When Fr4Mg2Se3S (#8) is calculated with r2SCAN, the hole conductivity effective mass (directional harmonic mean) is 1.454 m_e.